When a Cr-for-B substitution in c-boron nitride (charge -1, spin 2, about Cs symmetry, nucleus: B with 4 N at 1.51 to 1.58 Å, 2.61 Å from the atom with the most spin, mean of 2 alike) is calculated with r2SCAN on HSE06 geometries, the C<sub>Q</sub>(¹¹B) is -0.45 MHz and the ∫(ρ↑ − ρ↓) dV over the atom's Voronoi cell is 0.025 electrons.